Task: estimate the PET-MAD-S 1.6 (machine-learned potential) result for a (101̄0)-oriented surface of Sc₆IrAs₂ (space group No. 189) (thickness t = 19.0 Å).
Answer: surface energy 0.99 J/m2

Q: What does r2SCAN meta-GGA give for a thin film exposing the (110) face of MgAgBi (approx. thickness 12 Å, Hg instead of the outermost Ag)?
A: The mean density of states in a window of roughly ±0.2 eV centred on EF is 0.412 states/eV per atom.